{"compound": "dissociation of ZnCl(NC₄H₈) into Zn(NC₄H₈) and Cl in the gas phase", "system": "ligand: pyrrolidino", "method": "PBE0-D3(BJ)//ωB97X-D3(BJ)", "remark": "not checked against measurements", "bond dissociation energy at 0 K [eV]": 4.51}
{"compound": "Pca2_1 ZrO₂ (011) slab in vacuum (8 cation layers)", "system": "bulk P along [001], H₂O surface density of 2 per 38 Å² on each of the two faces", "method": "PBEsol on r²SCAN+rVV10 geometries", "remark": "not checked against measurements", "parent-crystal ΔE vs. bulk monoclinic (P21/c) [meV per cation]": 52.3}
{"compound": "substrate-free film of 8 cation planes cut parallel to (100) from a halite-type MgO crystal (Fm-3m)", "system": "in-plane lattice: relaxed, reference area: as cut, surfaces: bare", "method": "r²SCAN+rVV10", "remark": "not checked against measurements", "lower principal in-plane strain from the bulk's lattice (positive if tensile) [%]": -1.04, "higher principal in-plane strain from the bulk's lattice (positive if tensile) [%]": -1.03, "energy gained by relaxing the in-plane lattice [meV per cation]": 5.1}
{"compound": "t-phase HfO₂ (space group P42/nmc) with 3.12 cation% La and 3.12 cation% Ta", "system": "fully relaxed, single Hf₃₀LaTaO₆₄ SQS", "method": "r2SCAN meta-GGA", "remark": "the same calculation in r2SCAN+rVV10 missed its lab check; the tetragonal cell is distorted, and is tetragonal only on average; functionals disagree widely", "mean strain-clamped static permittivity, electronic plus ionic": 60.9, "smallest principal component of the clamped static dielectric tensor": 19.2, "intermediate principal static κ at fixed strain": 63.7, "greatest principal value of the static relative permittivity tensor at zero strain change": 99.8}